Calculated properties

| Compound | Symmetry | Case | Method | Remark | Result |
|---|---|---|---|---|---|
| In₉AgNi₅ | P31m | - | PBEsol | - | enthalpy of formation -0.2 eV atom⁻¹ |
| Zr2N | I41/amd | (110) surface, 7.9 Å film | BEEF-vdW | doubtful: it includes the strain energy of another functional's geometry | surface formation energy 2.3 J m-2 |
| CoY₆Br₁₀ | P1̄ | (001) surface plane, 8.4 Å thick | optB88-vdW | - | E_vac − E_VBM 4.0 eV |
| Ga₂InRhSc₄ | R3̄m | (101̄0) surface plane, 6.8 Å thick | HSE06 | doubtful: it includes the strain energy of another functional's geometry | surface formation energy 1.3 J m-2 |
| Hf2GaAl3 | R-3m | neutral Hf-on-Ga antisite, 24-atom cell | TM | - | density of states N(E) averaged over approximately EF ± 0.4 eV 0.477 states/eV per atom |
| MnTaTi | I4mm | - | r2SCAN | - | enthalpy of formation -0.1 eV atom⁻¹ |
| VNCl4 | P-1 | neutral Cl-on-N antisite, 36-atom cell | MVS | - | total spin moment per cell 1.954 μ_B; largest local magnetic moment (spin contribution) 1.750 μ_B |
| Zn₄SeTe₂S | Cm | - | BEEF-vdW | - | cell volume per atom 26 Å³ per atom |
| Zr₂Hf₂N₃ | C2/m | - | r2SCAN | - | shortest interatomic distance d_min 2.212 Å |
| CdMn2Br6 | P-31m | sheet, 2 layers | LAK | - | largest local magnetic moment (spin contribution) 4.520 μ_B |
| BiCa₂SbO₆ | R3̄ | S atom occupying an O lattice site, 2.38% S substitution | PBEsol | - | lattice parameter along the a axis 5.870 Å; cell parameter along the c axis 14.18 Å; ⟨dNN⟩ at the dopant site 2.438 Å; relative variation of the volume per atom 0.904 % |
| Zn₃Cu₂AuHf₃ | P6̄2m | (101̄0) surface plane, 6.0 Å thick | HSE06 | - | density of states N(E) averaged over approximately EF ± 0.2 eV 0.846 states/eV per atom |
| Al₅Ni₃PtRu | P4mm | Fe atom occupying an Al lattice site (site 2 of 5), 1 out of 20 | r2SCAN | - | energy of substitution 1.4 eV |
| Nb₃TaAs₂P₂ | Cm | - | PET-OMat-S (machine-learned potential) | without LO-TO splitting | top zone-centre optical mode 387 cm⁻¹ |
| Hf3PdNi2Al3 | P-62m | (10-10) surface, 12.0 Å film | HSE06 | - | computed band gap 0.0 eV |
| HfNb3CN2 | Imm2 | (100) surface, 11.0 Å film | HSE06 | - | computed band gap 0.0 eV |
| Sn₃InPd₄Ba₂ | P4̄m2 | neutral In antisite on the Pd site (site 3 of 3), 30-atom supercell, referenced to the pure elements | PBEsol | - | formation energy 0.7 eV |
| CrPdO₄ | I4₁md | (110) surface plane, 4.5 Å thick | r2SCAN+rVV10 | - | E_vac − E_VBM 7.1 eV |
| Pd₂LaBaSb₂ | P3̄m1 | (112̄0) surface plane, 9.1 Å thick | r2SCAN+SOC | doubtful | density of states N(E) averaged over approximately EF ± 0.2 eV 0.576 states/eV per atom |
| cesium carbonate | P2₁/c | neutral O vacancy defect (site 2 of 3), 24 atoms/cell | PBEsol | - | mean outward relaxation of the nearest neighbours around the defect -0.155 Å; largest displacement magnitude among host-lattice atoms 0.275 Å |
| Cd₇Se₅Te₂ | R3m | In atom occupying a Cd lattice site (site 7 of 7), 1 out of 21 | HSE06 | doubtful: it includes the strain energy of another functional's geometry | energy of substitution 1.0 eV |
| Sn₂Ga₃FeSc₃ | P6̄2m | (101̄0) surface plane, 18.0 Å thick | r2SCAN+rVV10 | - | density of states N(E) averaged over approximately EF ± 0.2 eV 0.399 states/eV per atom |
| Nb₂LaKO₆ | I4̄2m | (100) surface plane, 11.3 Å thick | r2SCAN | - | surface formation energy 1.3 J m-2 |
| PdRh₂Ru | P4/mmm | (110) surface plane, 3.8 Å thick | r2SCAN+SOC | - | work function 5.0 eV |
| La2IrPd | P4/mmm | (110) surface, 5.0 Å film | HSE06 | - | computed band gap 0.0 eV |
| CoSc₅ | C2/m | - | r2SCAN | - | lattice parameter along the a axis 11.08 Å; unit-cell parameter b 3.275 Å; cell parameter along the c axis 7.682 Å; density 3.645 g/cm^3; average distance from each atom to its closest neighbor 2.764 Å; β angle of the conventional unit cell 111.9 ° |
| Sn₃Rh₄Sr₂Sb | P4̄m2 | neutral Sn vacancy defect (4-fold site), 30-atom supercell, referenced to the pure elements | MACE-MPA-0 (machine-learned potential) | - | formation energy 1.4 eV |
| ZnAu₂MgBa | I4̄m2 | - | PET-OMAD-S (machine-learned potential) | - | enthalpy of formation -0.5 eV atom⁻¹ |
| ZnTi₄GeC₂ | P6̄m2 | - | r2SCAN | - | density of states N(E) averaged over approximately EF ± 0.4 eV 0.462 states/eV per atom |
| Al₂B₃N₅ | I4̄m2 | In atom occupying a B lattice site (site 2 of 2), 16.7% In substitution | B3PW91 | - | computed maximum bandgap in the neighbourhood of the Fermi energy 4.148 eV; computed energy gap between occupied and unoccupied states 4.148 eV |
| ZrS3 | P21/m | sheet, 1 layer | r2SCAN+D3(BJ) | - | E_vac − E_VBM 6.3 eV |
| SnInAg | R3m | - | BEEF-vdW | doubtful: it includes the strain energy of another functional's geometry | enthalpy of formation 0.1 eV atom⁻¹ |